- MnCoPt6 in P4/mmm: r²SCAN+rVV10 (remark: not the ground state) density of states within about 0.4 eV of the Fermi level 0.730 states/eV per atom, spin polarisation near the Fermi level -2.67 %, largest spin moment on one atom 4.171 μB
- SrCaCu2As2 in P-3m1: r²SCAN+D3(BJ)-ATM theoretical gap between filled and empty levels 0.134 eV
- Pb5S2I6 in C2/m, sheet, 1 layer: rVV10 hole mass (harmonic mean over directions) 2.186 m_e
- BaPbOsO6 in P312, neutral Pb interstitial, 27-atom cell: HSE06 hybrid DFT largest shift of a host atom 0.775 Å
- Hf2MnCo3 in R-3m, Cu on the Co site, 1 of 12 replaced: r2SCAN meta-GGA substitution energy 0.47 eV
- ZrNiCuAl in P-3m1, Ga on the Al site (next to 6 Ni), 1 of 8 replaced: HSE06 hybrid DFT substitution energy 0.19 eV
- HfTiSSe3, neutral S vacancy in a sheet, 36-atom supercell, referenced to the pure elements: DFT-LDA (remark: doubtful: it includes the strain energy of another functional's geometry) formation energy 2.32 eV
- La4Ag6CuNi in Fmm2: r2SCAN meta-GGA formation energy -0.25 eV per atom
- VAu8 in I4/mmm, (110) facet, 6.2-Å-thick slab: r2SCAN meta-GGA (remark: not the ground state) work function 4.97 eV
- Ta2WB2 in P4/mbm, (100) surface, 18.2 Å film: WC density of states within about 0.2 eV of the Fermi level 0.384 states/eV per atom
- Ba2Rh in P-3m1, neutral interstitial C, periodic cell with 36 atoms: GGA-PBEsol density of states within about 0.4 eV of the Fermi level 0.608 states/eV per atom
- LiYF4 in I41/a, neutral Y vacancy, 24-atom cell: GW (G₀W₀@r²SCAN) (remark: doubtful: the cell, or its vacuum, may be too small for this result) theoretical widest gap near the Fermi level 5.722 eV, theoretical gap between filled and empty levels 5.722 eV; vs observed: undoped LiYF4 (scheelite, I41/a): band gap = 10.0 eV
- La3Pd6Zn2Al, (10-10) thin film, slab thickness of about 10 Å, indexed in the ordered cell, La atoms nearest the surface replaced with Sc: GGA-PBEsol (remark: doubtful: the cells may differ in a second way, such as a distortion that only some of them made, so their differences needn't come from the stated change) mean distance to the nearest neighbour 2.596 Å, height between the outermost atoms 8.389 Å, distance from a replaced site to the nearest atom of the rest of the film 2.762 Å
- Mo3N2 in R-3m: r2SCAN meta-GGA formation energy -0.42 eV per atom
- MnCo3Ru2 in Amm2: DFT-LDA (remark: doubtful: it includes the strain energy of another functional's geometry) formation energy 0.02 eV per atom
- Cu2MoBr6 in R-3, nanosheet, 1 layer thick: r²SCAN+rVV10 density of states within about 0.2 eV of the Fermi level 0.672 states/eV per atom, spin polarisation near the Fermi level 98.46 %, largest spin moment on one atom 2.036 μB
- Be3ZnTe4 in P-43m, B on the Be site, B doping level: 16.7%: r2SCAN meta-GGA lattice constant a 5.754 Å, mean distance from the doped site to its 4 nearest neighbours 2.431 Å, change in volume per atom -1.106 %
- Mg2ZrRh in F-43m, Cd on the Mg site (next to 4 Mg and 4 Zr), 1 of 16 replaced: vdW-DF2 (remark: doubtful: it includes the strain energy of another functional's geometry) substitution energy -0.12 eV
- YNpH4 in P4/mmm: HSE06 hybrid DFT theoretical band gap 0.00 eV
- ThCu2P2 in P-3m1, (11-20) facet, 5.9-Å-thick slab: HSE12s theoretical smallest direct gap 0.740 eV
- LaPd2Al4Si in P4/nmm, Cu on the Pd site (5-fold site), 1 of 8 replaced: GGA-PBEsol density of states within about 0.4 eV of the Fermi level 0.356 states/eV per atom
- ZrTiNbN3 in C2/c: HSE12 density of states within about 0.4 eV of the Fermi level 0.298 states/eV per atom
- Mg2CdS3 in Fdd2, (010) surface, 18.1 Å film: HSE06 hybrid DFT surface energy 0.52 J/m²
- Sn3Si4Ge7 in Imm2, neutral Ge-on-Si antisite defect (site 1 of 4), 28-atom supercell, referenced to the pure elements: HSE06 hybrid DFT (remark: doubtful: it includes the strain energy of another functional's geometry) formation energy -0.08 eV
- cesium dibromoiodate(I) in R-3m, (11-20) facet, 12.8-Å-thick slab: vdW-DF3-opt1 surface energy 0.18 J/m²
- BeCu2I4 in I-42m: HSE06 hybrid DFT theoretical widest gap near the Fermi level 3.719 eV, theoretical gap between filled and empty levels 3.719 eV
- Ba2LuWO6 in Fm-3m, (110) surface, 8.8 Å film: r2SCAN meta-GGA surface energy 1.32 J/m²
- Ca2Pd3Si in R-3m: HISS density of states within about 0.4 eV of the Fermi level 0.217 states/eV per atom
- Ga6P5As in P2: HSE06 hybrid DFT theoretical widest gap near the Fermi level 2.162 eV, theoretical gap between filled and empty levels 2.162 eV
- SrRh2SiAs in I4mm, neutral Si-on-Rh antisite defect, 25-atom supercell, referenced to the pure elements: GGA-PBEsol formation energy 2.00 eV
- MgTlO6I in P312, (11-20) facet, 10.4-Å-thick slab: HSE06 hybrid DFT ionization energy 8.78 eV
- cotunnite hafnium(IV) oxide in Pnma, Si on the Hf site, 1 of 16 replaced: HSE06 hybrid DFT theoretical widest gap near the Fermi level 5.049 eV, theoretical gap between filled and empty levels 5.049 eV; vs observed: undoped HfO2 (phase not stated): band gap = 5.5 eV (bulk)